Computed values

When Pt3PdSe8 (No. 12) is calculated with GFN1-xTB (tight binding), the electronic DOS in a window of about ±0.4 eV centered on the Fermi energy is 0.198 states/eV per atom.
When Ga3AlPSb3 (No. 25) is calculated with HSE12s+SOC, the calculated energy band gap is 0.58 eV.
We ran r²SCAN on LuSiO (No. 166) and found that its cell volume per atom is 16.2 Å³ per atom.
When Ba2CuF6 (No. 139) is calculated with HSE06, the largest on-site spin moment is 0.829 μ_B.